## SrAg2SiSe4 (I-42m)
revTPSS results
volume: 24.7 Å³/atom

## Si2Te3 (Cm, monoclinic), (11-1)-oriented surface
r²SCAN results
surface energy: 0.21 J/m2

## VWO4 (I41md), double counting: following, bands: r2scan, kelvin: 600, wavelength: 633
r²SCAN+DMFT at 600 K with no U on the anions, paramagnetic, at long wavelengths results
long-wave refractive index by DMFT: 2.89

## ScAlSe3 (R3m, rhombohedral), temperature: 300
Boltzmann equation in PET-MAD, on a structure that the potential relaxed and DFT didn't results
share of the lattice thermal conductivity that is tunnelling between modes at 300 K by the Boltzmann equation in a learned potential: 0.00 %
share of the heat-carrying phonons' scattering that is by four-phonon collisions at 300 K by the Boltzmann equation in a learned potential: 5.0 %
free path beyond which half of the heat is carried at 300 K by the Boltzmann equation in a learned potential: 59.2 nm
lattice thermal conductivity along a at 300 K by the Boltzmann equation in a learned potential: 16.16 W/(m K)
lattice thermal conductivity along b at 300 K by the Boltzmann equation in a learned potential: 16.16 W/(m K)
lattice thermal conductivity along c at 300 K by the Boltzmann equation in a learned potential: 2.16 W/(m K)